Computed values

2H-molybdenum disulphide, point defect Zn$_{i}$ by HSE06 (remark: a lower state may be missing; this method missed its lab check on levels) → zero phonon line (electron capture at charge +2) 0.78 eV, emission peak if radiative (electron capture at charge +2) 0.75 eV